First-principles data

Formula & Space group & System & Functional & Remark & Result \\
\hline
HfZrFe₂Cu & Cc, #9 & - & DFT (r2SCAN) & - & volume 15 Å³/atom \\
Fe₂Co₃Pd₃ & P3m1, #156 & - & DFT (r2SCAN) & without LO-TO splitting & highest zone-center phonon frequency 298 cm-1 \\
ordered In₀.₂Ga₀.₈As₀.₆Sb₀.₄ & R3m, #160 & (112̄0) slab, 8.4 Å film & hybrid DFT (HSE06) & - & theoretical band gap 1.4 eV \\
VW3CN3 & P3m1 & - & mBEEF & doubtful: it includes the strain energy of another functional's geometry & formation energy -0.3 eV/atom \\
RhPt₂Zn & Cmmm, #65 & - & DFT (r2SCAN) & - & density of states within about 0.4 eV of the Fermi level 0.718 states/eV per atom \\
hexagonal hafnium diboride & - & (112̄0) slab, 9.4 Å film & DFT (r2SCAN) & - & mean distance to the nearest neighbour 2.006 Å; distance between the film's outermost nuclei 7.960 Å; shortest distance between two atoms 1.728 Å \\
Zr₂Ge & P6̄2m, #189 & - & DFT-LDA & doubtful: it includes the strain energy of another functional's geometry & formation energy -0.7 eV/atom \\
ordered Hg₀.₈Zn₀.₂Se₀.₄Te₀.₆ & R3m, #160 & - & PET-MAD-S 1.6 (machine-learned potential) & - & volume 32 Å³/atom \\
ordered In₀.₅Ga₀.₅AlO₃ & R3̄, #148 & titanium incorporated on the indium sublattice, 1 in 4 & DFT-LDA & doubtful: it includes the strain energy of another functional's geometry & substitution energy -3.2 eV \\
Y₂Co₁₂P₇ & P6̄, #174 & selenium incorporated on the phosphorus sublattice (site 1 of 3), 1 in 14 & DFT (r2SCAN) & doubtful: the cells may differ in a second way, such as a distortion that only some of them made, so their differences needn't come from the stated change & lattice constant a 8.986 Å; lattice constant c 3.581 Å; change in volume per atom 0.417 % \\
BaY₃Ru & Pmma, #51 & - & r2SCAN+SOC & - & formation energy -0.2 eV/atom \\
La₂Te₅ & P2₁/m, #11 & selenium incorporated on the tellurium sublattice (site 5 of 5), 1 in 20 & r2SCAN+D4 & - & density of states within about 0.4 eV of the Fermi level 0.226 states/eV per atom \\
ordered Hg₀.₂Zn₀.₈Te & I4̄m2, #119 & - & WC & doubtful: it includes the strain energy of another functional's geometry & formation energy -0.2 eV/atom \\
Mn₄CrSe₈ & R3̄m, #166 & - & DFT (r2SCAN) & - & density of states within about 0.4 eV of the Fermi level 0.306 states/eV per atom; spin polarisation near the Fermi level 95.39 %; largest spin moment on one atom 4.354 μB \\
Sc₃SeS₂ & Immm, #71 & (100) slab, 3.7 Å film & PET-OMat-S (machine-learned potential) & - & surface energy 0.9 J/m2 \\
A15 Cr₃Ge & - & - & r2SCAN+rVV10+SOC & - & density of states within about 0.4 eV of the Fermi level 0.709 states/eV per atom \\
pyrite-type palladium pernitride & Pa3̄, #205 & - & rev-vdW-DF2 & - & theoretical gap between filled and empty levels 0.051 eV \\
Pt₂Ag₃ & I4/mmm, #139 & (101) slab, 8.3 Å film & EAM (force field) & - & surface energy 1.7 J/m2 \\
Y₂ZrRh₃ & P3̄m1, #164 & - & hybrid DFT (HSE06) & - & density of states within about 0.2 eV of the Fermi level 0.511 states/eV per atom \\
ordered Hg₀.₅Zn₀.₅S₀.₅Se₀.₅ & Pm, #6 & (010) slab, 18.1 Å film & r2SCAN+SOC & doubtful: it includes the strain energy of another functional's geometry & surface energy 0.2 J/m2 \\
UTcC2 & Pnma & (001) surface, 11.0 Å film & MACE-MPA-0 (machine-learned potential) & - & surface energy 2.2 J/m2 \\
ZrAu & P4/nmm, #129 & (101) slab, 12.2 Å film & MS-PBEl & - & density of states within about 0.2 eV of the Fermi level 0.724 states/eV per atom \\
Nb5WPtAl & Pmm2 & - & vdW-DF & doubtful: it includes the strain energy of another functional's geometry & energy of mixing from W6PtAl and Nb6PtAl in the Pm-3 structure 12.99 meV/atom \\
ordered Cd₀.₂₅Hg₀.₂₅Zn₀.₅SnSb₂ & C2, #5 & - & DFT (r2SCAN) & - & density of states within about 0.4 eV of the Fermi level 0.148 states/eV per atom; energy of mixing from HgZnSn2Sb4 and CdZnSn2Sb4 in the Ama2 structure 0.293 meV/atom \\
SrPdAgSi2 & I-4m2 & Zr substituting for Sr, 1 in 5 & DFT (r2SCAN) & - & lattice constant a 4.259 Å; lattice constant c 10.23 Å; mean distance from the doped site to its 16 nearest neighbours 3.224 Å; change in volume per atom -3.415 % \\
ordered Cd₀.₈Hg₀.₂O & C2/m, #12 & - & DFT (r2SCAN) & - & shortest distance between two atoms 2.330 Å \\
InSn & Pmmn & - & hybrid DFT (HSE06) & doubtful: it includes the strain energy of another functional's geometry & formation energy 0.1 eV/atom \\
In2Ga4Te3S3 & - & Sb substituting for Te (next to 3 Ga) in a sheet, 1 in 9 & hybrid DFT (HSE06) & doubtful: the k-mesh, or the interpolation on it, may be too coarse & work function 5.4 eV \\
Ta₂VO₆ & P4₂/mnm, #136 & niobium incorporated on the vanadium sublattice, 1 in 4 & DFT (r2SCAN) & not the ground state & net spin moment of the cell 8 μB; largest spin moment on one atom 2.221 μB \\
TiGe & - & (001) thin film, about 9 Å thick, with Hf for the outermost Ti & hybrid DFT (HSE06) & - & density of states within about 0.2 eV of the Fermi level 0.241 states/eV per atom \\
La₂Pt₄Ga₃Si & C222, #21 & neutral gallium monovacancy (5-fold site), 30-atom cell, from the pure elements & hybrid DFT (HSE06) & doubtful: it includes the strain energy of another functional's geometry & formation energy 2.3 eV \\
Cu₆MnO₈ & I4/mmm, #139 & - & WC & - & density of states within about 0.4 eV of the Fermi level 0.412 states/eV per atom; spin polarisation near the Fermi level 13.38 %; largest spin moment on one atom 3.625 μB \\